| Compound | Space group | Case | Method | Electron effective mass m* [m0] |
|---|---|---|---|---|
| GaSF | Pnnm | sheet, 3 layers | r2SCAN+D3(BJ) | 0.33 |